Calculated properties

Compound  Space group  Case  Functional  Remark  Result
the reaction Rh(EtCp)(cod)* → Rh(cod)* + (EtCp)* on Rh(211) precovered with 11.2 H per nm²  -  1.78 nm² cell, cod: 1,5-cyclooctadiene  r2SCAN+rVV10//rev-vdW-DF2  the same calculation in rev-vdW-DF2 missed its lab check on clean surfaces' barriers; the slab's lower magnetic state isn't used  transition-state level on the energy profile, with the gas-phase reactant as zero -2.81 eV
gaseous TeI2  -  name: tellurium diiodide  binary-encounter-Bethe (BEB) theory on G0W0 levels//ωB97X-D3(BJ)  not checked against measurements  k_ion (Maxwellian electrons, k_BT = 2 eV) 1.3e-15 m³/s; k_ion (Maxwellian electrons, k_BT = 3 eV) 8.1e-15 m³/s; k_ion (Maxwellian electrons, k_BT = 5 eV) 4.1e-14 m³/s; k_ion (Maxwellian electrons, k_BT = 10 eV) 1.6e-13 m³/s
CaF2  Fm-3m  S migration by the interstitial mechanism, path: the lowest for long-range travel, charge +2  DFT-r2SCAN  not checked against measurements  migration barrier 1.21 eV
HCOOH* dissociation to HCOO* and H* on the Ru(10-15) surface with 1.8 preadsorbed EtCp ligands per nm²  -  1.69 nm² cell  r2SCAN+rVV10//rev-vdW-DF2  the same calculation in rev-vdW-DF2 missed its lab check on clean surfaces' barriers; any barrier to entering the layer is left out  transition-state level on the energy profile, with the gas-phase reactant as zero -0.99 eV
a Ge dangling bond (backed by two Si and one Ge) with added OH near the interface of SiO2 on relaxed Si0.25Ge0.75(001)  -  1.4 Å into the Si0.25Ge0.75 from interface 1  HISS  one site in one model; the site was built around H, so may be tight; a lower structure may be missing; its depth differs with its charge; not checked against measurements  passivation energy with atoms taken from or released to O2 and H2 molecules, E_F at mid-gap of Si0.25Ge0.75 (negative exothermic) -3.34 eV; passivation energy ΔE_pass with H2O as precursor and 1/2 H2 as by-product (negative = exothermic), E_F at midgap of Si0.25Ge0.75 -0.58 eV
OH-terminated 4H-SiC(0001) (one OH per surface Si atom)  -  surface O atom (bonded to Si, and to Si of the adsorbate; level with the adsorbate-free surface's top heavy atom) beside the adsorbed product of the step O-H* + SiH3(NiPr2) → O-SiH3* + HNiPr2, coverage 1.02 per nm²  PBEsol ΔSCF on r2SCAN+rVV10 geometries  its lab check passed, but had no case like this; an idealized termination; the product may have lower forms  O 1s binding energy (referenced to the vacuum level of the adsorbate-free surface, calibrated to one measured line) 536.46 eV
F out-diffusion at the Pd(111) surface  -  1.7 F atoms/nm², from its most stable site 2.15 to 4.3 Å deep to that on the surface  BEEF-vdW + harmonic transition-state theory on rescaled rev-vdW-DF2 geometries and vibrations  not checked against measurements; a host atom moved far off its site; the saddle leads to a state with a displaced host atom  log₁₀ rate constant (s⁻¹) at 200 °C 6.8; log₁₀ rate constant (s⁻¹) at 300 °C 7.7; log₁₀ rate constant (s⁻¹) at 400 °C 8.4
indium(III) arsenide  -  point defect Co_In, charge -1, 3 unpaired electrons, no free-carrier scattering  r2SCAN + T-matrix and Boltzmann transport  this method missed its lab check on dopants that give free carriers; the defect's scattering is probably a little low; leaves out scattering by the defect's spin or reorientation; the host's gap nearly or wholly closes in this functional  lattice thermal conductivity (LTC) with 1 × 10^17 defects/cm^3 at T = 300 K 24.2 W/m-K; lattice thermal conductivity at 300 K for a defect concentration of 1 × 10¹⁸ cm⁻³ 24.1 W/m-K; 300 K lattice thermal conductivity at a defect density of 1E19 cm-3 23.3 W/m-K; κ_latt(300 K) at a defect concentration of 1×10²⁰ cm⁻³ 18.7 W/m-K; lattice thermal conductivity κ_L (300 K, 1e21 defects/cm³) 9.62 W/m-K
amorphous In-Ga oxide (In:Ga = 1:5)  -  O vacancy (charge +1; the missing O was bonded to 1 In and 2 Ga; nearest metals In at 2.1 Å, Ga at 2.2 Å, Ga at 2.4 Å, Ga at 2.8 Å and Ga at 2.8 Å)  HSE06 on r2SCAN geometries  not checked against measurements; a learned potential made the glass; this form is never the stable one in HSE06  second-moment width √M_2 of the full In, Ga and H ESR hyperfine envelope 714.9 mT; rms width of the whole ESR spectrum from In, Ga and H hyperfine coupling with the dominant nucleus omitted 6.2 mT; effective fraction of the ~180-atom cell over which the spin is delocalised (participation ratio) 0.020
monoclinic hafnia  -  N_O–In_Hf pair, charge +1, spin 1/2, on the O site with 3 Hf at a mean 2.08 Å, about C1 symmetry, nucleus: Hf with 7 O at 2.03 to 2.24 Å, 3.08 Å from the atom with the most spin  DFT-HSE06  the isotropic part lacks core polarization  ¹⁷⁷Hf A-tensor eigenvalue of smallest magnitude 22.5 MHz; ¹⁷⁷Hf HFC principal value A_ii (second largest in magnitude) 22.9 MHz; ¹⁷⁷Hf HFC principal value A_ii (greatest in magnitude) 30.5 MHz
hydrogen-passivated Si0.5Ge0.5(100)-2×1 surface with a single H bonded to every dimer atom  -  etch step (*Ge)(*Si)(*SiH)Ge(OH) + H2O(g) + H2O(g) → (*Ge)(*SiH)Ge(OH)2 + *SiH + H2O(g) (H2O breaking the Ge-Si back bond, with a second H2O as the proton's relay), at the Ge that starts bonded to O at 1.81, Si at 2.40, Si at 2.48 and Ge at 2.45 Å, whose 2.40 Å bond breaks, 1.22 nm² cell  HSE06-D3(BJ)//r2SCAN+rVV10  not checked against measurements; one random arrangement of the alloy  co-adsorption energy of the two reactant molecules (negative if bound) -0.91 eV; ΔE_rxn with reactants and products at infinite separation 0.43 eV; energy of the adsorbed products relative to the separated reactants -0.02 eV; desorption energy E_des of the volatile product 0.45 eV
reaction 3 TiSi(s) + SiH3CH3(g) → 2 TiSi2(s) + TiC(s) + 3 H2(g)  -  -  RPBE//rev-vdW-DF2  not checked against measurements  electronic energy of reaction 0.69 eV; reaction free energy ΔG(T = 200 °C, p_i = 1 bar for each gas) -0.61 eV; reaction free energy ΔG(T = 300 °C, p_i = 1 bar for each gas) -0.81 eV; reaction free energy ΔG(T = 400 °C, p_i = 1 bar for each gas) -1.02 eV
ordered In0.25Al0.75As  P-43m, #215  point defect Ni_Al, an ordered alloy  DFT-HSE06  less sure for a partly filled d or f shell; this method missed its lab check  (0/−1) defect level above the top of the valence band 0.24 eV; (0/−1) defect level below the bottom of the conduction band 1.91 eV; (−1/−2) defect level above the top of the valence band 1.76 eV; (−1/−2) defect level below the bottom of the conduction band 0.39 eV
Ca-Hf codoped zincblende Al0.67Sc0.33N with 8.33% and 8.33% of the cations replaced, respectively  -  stress-free, one quasi-random Al24Sc16Hf4Ca4N48 cell  DFT-r2SCAN  not checked against measurements  ΔE vs. wurtzite (B4) 136.1 meV per formula unit
silicon carbodiimide nitride  Aea2, #41  point defect Mg_C  G0W0 from r2SCAN + r2SCAN relaxation energies  an unsure finite-size correction; the host's gap may be too narrow; not converged with the cell's size; not checked against measurements  (+3/+2) defect level above the top of the valence band 2.17 eV
amorphous InGaO_x (In/Ga = 2/1)  -  O atom (bonded to 4 In; 3.95 Å from the defect) at an O vacancy (charge 0; the missing O was bonded to 2 In and 1 Ga; nearest metals Ga at 1.7 Å, In at 1.9 Å, In at 2.4 Å, In at 3.0 Å and Ga at 3.1 Å)  LAK on r2SCAN geometries  such values missed their lab check; a learned potential made the glass  ¹⁷O quadrupole coupling C_Q (eQV_zz/h) -2.24 MHz
β-ZrF4(100) with one added ZrF4 unit  -  reaction Zr(dmae)2* + 2 F* → ZrF2(dmae)2(g) (dmae = 2-dimethylaminoethoxide) at the added Zr atom (originally bonded to 6 F), 1.54 nm² cell  rev-vdW-DF2//r2SCAN+rVV10  not checked against measurements  etch product desorption energy 2.69 eV
Mn substituting for Mo at the coincidence interface of tetragonal MoSi2(110) with Ta-terminated WC-type TaN(0001)  -  one solute atom per 0.71 nm², matched at 4:9 surface cells, rotated by 0.1°, TaN strained by 2.8% and 2.5%  DFT-PBEsol  the same calculation in r2SCAN missed its lab check; an idealized interface, with no sites tried inside the TaN; the conductor would break within itself first  effect of solute on work of separation, per solute atom, Rice-Wang (positive = cohesion-enhancing, negative = embrittling), TaN-side fracture surface carrying the solute 2.27 eV
an O vacancy in amorphous Ga-Sn-Zn oxide (Ga:Sn:Zn = 1:2:4)  -  -  HISS  a learned potential made the glass; not checked against measurements  SD over sites of the lowest one-hop vacancy diffusion barrier, charge state +2 0.40 eV
niobium metal  Im-3m, #229  Ir dissolved  PBEsol on r2SCAN geometries  the same calculation in r2SCAN missed its lab check  equilibrium activation energy for diffusion by the interstitial mechanism, relative to its most stable site 4.14 eV
germanium  Fd-3m, #227  Cu_i at the 90° Shockley partial, Burgers vector 1/6⟨112⟩, line along ⟨110⟩, glide plane (111), core structure: glide set, with the single-period reconstruction, one defect per 16.1 Å of line  DFT-r2SCAN  this method missed its lab check in Si; the clean core has a lower form, which was corrected for  E_b to the dislocation (E_b > 0 attractive), E_F − E_VBM = 0.02 eV 0.50 eV; E_b to the dislocation (E_b > 0 attractive), E_F − E_VBM = 0.25 eV 0.96 eV
an O vacancy with added S near the interface of amorphous SiO2 on amorphous InGaZnO4  -  1.3 Å into the amorphous InGaZnO4 from interface 1  HISS  one site in one model; one charge is only metastable; the glass itself may hold the carrier; the passivant doesn't stay bonded at the defect; includes a wider rearrangement of the stack; an unsure charge correction; its depth differs with its charge; the same calculation in HSE06 missed its lab check  Fermi level above the amorphous InGaZnO4 VBM at which charge states +6 and +5 have equal formation energy 3.66 eV
gaseous SnF4(SMe2)  -  name: (dimethyl sulfide)tetrafluorotin  binary-encounter-Bethe (BEB) theory on Hartree-Fock orbitals with an ωB97M-V threshold  this method missed its lab check  σ_max (total electron-impact ionization) 14.2 Å²
CH3NCH2 adsorbed on Al-terminated Ni2Al3(10-11)  -  -  rev-vdW-DF2  this method missed its lab check on binding energies  Gibbs adsorption energy within the harmonic approximation at 200 °C and 10 Pa -1.16 eV; Gibbs adsorption energy within the harmonic approximation at 300 °C and 10 Pa -0.88 eV; Gibbs adsorption energy within the harmonic approximation at 400 °C and 10 Pa -0.61 eV
oxidative addition reaction RuCl2(CO)2 + N2H4 → Ru(NH2)2Cl2(CO)2 in the gas phase  -  -  transition-state theory with Eckart tunneling on ωB97M-V//ωB97X-D3(BJ)  this method missed its lab check on rates; spin-contaminated; may be far slower at low pressure; the pair may be trapped as a complex  common logarithm of the limiting high-pressure reaction probability per collision at 100 °C -11.2; common logarithm of the limiting high-pressure reaction probability per collision at 200 °C -10.0; common logarithm of the limiting high-pressure reaction probability per collision at 300 °C -9.1; common logarithm of the limiting high-pressure reaction probability per collision at 400 °C -8.4
N2O adsorbed on Mo(110) in the presence of 1.7 preadsorbed ethylbenzene molecules per nm²  -  1.75 nm² cell, PhEt: ethylbenzene  rev-vdW-DF2  it may split as it lands; the search may have missed a lower arrangement of the layer  nearest-neighbour N_ads–Mo_surf distance 2.02 Å; nearest-neighbour O_ads–Mo_surf distance 2.03 Å; N–N bond distance in the adsorbate 1.32 Å; N–O bond length in the adsorbate 1.53 Å
ordered ZnSe0.25S0.75  P-43m, #215  point defect Fe_Zn, an ordered alloy  DFT-HSE06  -  Fe–S nearest-neighbour bond length for charge +1 2.30 Å; magnitude of the Fe displacement from its lattice site for defect charge +1 0.02 Å; Fe–S nearest-neighbour bond length for charge 0 2.36 Å; magnitude of the Fe displacement from its lattice site for defect charge 0 0.04 Å
one H atom filling a monovacancy 4.5 Å beneath the Ti(0001) surface  -  H sits at the side of the vacancy, whose formation is included  r2SCAN+rVV10 on rescaled rev-vdW-DF2 geometries  the same calculation in rev-vdW-DF2 missed its lab check on pure metals; magnetic, but relaxed without spin  substitutional formation energy of H on the Ti site relative to ½ H2(g) and bulk Ti 1.48 eV
amorphous GaZnO_x (Ga/Zn = 5/1)  -  O atom (bonded to 2 Ga and 1 Zn; 3.54 Å from the defect) at interstitial H (charge -1; as a hydroxyl; nearest metals Ga at 2.3 Å, Ga at 2.4 Å, Ga at 2.6 Å, Zn at 2.7 Å and Ga at 3.1 Å)  HSE06 on r2SCAN geometries  such values missed their lab check; a learned potential made the glass; metals trap two of the electrons  ¹⁷O quadrupole coupling C_Q (eQV_zz/h) 4.82 MHz
the aqueous oxidation of the Si-Si bond of SiH(OSiH3)2-SiH3 (a cluster model of silicon's native oxide) by ClO⁻  -  3 further explicit waters, etchant at 1 mol/L, multistep oxidation  r2SCAN-D4/SMD//B3LYP-D4  this method missed its lab check; only the oxidant's O transfer was searched, and its Cl transfer may be much faster  Gibbs free energy barrier at 25 °C (largest rise from the reactants or any preceding minimum) 35.1 kJ/mol; log10 of the reaction rate per bond in 1/s from the Eyring equation at 25 °C with 1 M etchant 6.6
hydroxyl-covered (0001) plane of α-phase Al2O3 with 15.3 × 10¹⁴ bridging OH groups per cm²  -  ordered monolayer of the silanetriol C6H7F9O3Si (O-H* + R-Si(OH)3 → O-Si(OH)2R* + H2O, R = 1H,1H,2H,2H-perfluorohexyl), 3.41 molecules per nm², 2 per cell  rev-vdW-DF2  not checked against measurements; the silanes aren't cross-linked  energy change per molecule on reaction of the gas with the uncoated surface (negative if energy is released) -0.80 eV; energy change per unit area on reaction of the gas with the uncoated surface (negative if energy is released) -2.7 eV/nm²
antimony(III) telluride  -  primary Sb recoil, tetradymite structure, bonded to 6 Te, 140-atom cell at 0 K, at r2SCAN+rVV10's lattice, kicked about 3° off [0001], 53° from pointing at a bonded neighbour, on a line that passes 2.2 Å from the Te atom 4.8 Å ahead, one trajectory after a recoil of 4.38 eV  RPBE on r2SCAN geometries  not checked against measurements  stored defect energy after relaxation 1.12 eV